CsCl-type CaO: calculated and measured properties

### Bulk modulus
| source | value | notes |
|---|---|---|
| AFQMC | 120 GPa | calculated |
| experiment | 130 GPa | B2, 298 K, high-pressure phase, extrapolated to zero pressure, X-ray compression |